Computed values

Task: estimate the optB88-vdW result for VReS4 (space group #164) (under biaxial strain of +1% in the (0001) plane).
Answer: net moment 0.11 μB per atom

Q: What does DFT (PBE) give for tetragonal NbO<sub>4</sub>V (space group I-4m2) (-0.75% uniaxial strain along [001])?
A: The net moment is 0.31 μB per atom.

Q: What does DFT (PBEsol) give for cubic FeLaNaO<sub>6</sub>Ta (space group F-43m)?
A: The net moment is 0.10 μB per atom.

Q: What does r2SCAN meta-GGA give for tetragonal Ag<sub>3</sub>Co<sub>3</sub>Sb<sub>2</sub> (space group P4mm)?
A: The net moment is 0.60 μB per atom.

Q: What does DFT (PBE) give for CuFeOTe (space group P4/nmm)?
A: The net moment is 0.90 μB per atom.

Task: estimate the DFT (PBE) result for Ti2Co21B6 (space group Fm-3m).
Answer: net moment 0.68 μB per atom

Task: estimate the DFT (PBEsol) result for orthorhombic HfO<sub>8</sub>TiV<sub>2</sub> (space group Cmm2) (-2% biaxial strain in the (010) plane).
Answer: net moment 0.17 μB per atom

Task: estimate the optB88-vdW result for orthorhombic Co<sub>2</sub>Ni<sub>2</sub>PdPt<sub>3</sub> (space group Pmm2) (-3% biaxial strain in the (100) plane, other dimensions held).
Answer: net moment 0.80 μB per atom

Q: What does PBE+D3(BJ) give for Hf3VS8 (space group P2/m)?
A: The net moment is 0.08 μB per atom.

Q: What does TPSS give for Fe2CoPd (space group Cmmm)?
A: The net moment is 1.85 μB per atom.

Q: What does PBE+U give for rhombohedral Co<sub>3</sub>FeLi<sub>2</sub>O<sub>8</sub> (space group R3m)?
A: The net moment is 0.36 μB per atom.

Q: What does DFT (PBEsol) give for rhombohedral FeSe (space group R-3m) (on the lattice of MnSe)?
A: The net moment is 0.00 μB per atom.

Q: What does LAK give for Fe2InP (space group P21) (-2.4% biaxial strain in the (100) plane)?
A: The net moment is 1.01 μB per atom.

Task: estimate the DFT (PBE) result for rhombohedral Co<sub>3</sub>NiZr<sub>2</sub> (space group R-3m).
Answer: net moment 0.19 μB per atom

Q: What does LAK give for cubic BaEuHfO<sub>6</sub>Ti (space group F-43m) (on the lattice of EuSrHfTiO6)?
A: The net moment is 0.70 μB per atom.

Q: What does HSE06 hybrid DFT give for grattarolaite (Fe<sub>3</sub>O<sub>7</sub>P) (space group R3m) (remark: not the ground state)?
A: The net moment is 1.36 μB per atom.

Q: What does DFT (PBEsol) give for trigonal NiO<sub>6</sub>Sb<sub>2</sub> (space group P-31m) (on the lattice of NiAs2O6)?
A: The net moment is 0.22 μB per atom.

Q: What does rev-vdW-DF2 give for MnCl2 (space group R-3m) (on the lattice of NiCl2)?
A: The net moment is 1.67 μB per atom.

Task: estimate the LDA+U result for rhombohedral MnO<sub>8</sub>Sr<sub>3</sub>V (space group R3m) (+3% biaxial strain in the (0001) plane).
Answer: net moment 0.15 μB per atom

Task: estimate the r2SCAN meta-GGA result for orthorhombic O<sub>4</sub>TaV (space group Cmmm).
Answer: net moment 0.33 μB per atom

Q: What does PBEsol+U give for CdV2SnO6 (space group R3)?
A: The net moment is 0.20 μB per atom.

Q: What does DFT-LDA give for cubic AlMn (space group Pm-3m)?
A: The net moment is 0.89 μB per atom.

Q: What does PBE+U give for tetragonal FeO<sub>7</sub>P<sub>2</sub>Rb<sub>2</sub> (space group P-42<sub>1</sub>m)?
A: The net moment is 0.00 μB per atom.

Q: What does r2SCAN meta-GGA give for CaFe2O4 (space group Pnma)?
A: The net moment is 0.00 μB per atom.